DFT results

Q: What does HSE06 give for LaSiF7 in P21/m?
A: The calculated minimum direct energy gap is 9.64 eV and the calculated fundamental gap including spin–orbit effects is 9.56 eV.

Task: estimate the r2SCAN+rVV10 result for tetragonal Cs2 K1 Nb1 Po4 in I-42m, no. 121.
Answer: calculated minimum direct energy gap 1.13 eV and calculated fundamental gap including spin–orbit effects 0.71 eV